Within r²SCAN+rVV10, zinc blende Al0.67Sc0.33N co-doped with 8.33% Ca and 8.33% Hf on the cation sites (stress-free, one quasi-random Al24Sc16Hf4Ca4N48 cell) (remark: not checked against measurements) is found to have an energy relative to the wurtzite phase of 139.4 meV per formula unit.

Within r²SCAN+rVV10, AlN, layered hexagonal, buckling suppressed by constraint, cation-site dopants Sr (8.33%) and Zr (8.33%) (stress-free, one quasi-random Al40Sr4Zr4N48 cell) (remark: not checked against measurements) is found to have an energy relative to the wurtzite phase of 262.8 meV per formula unit.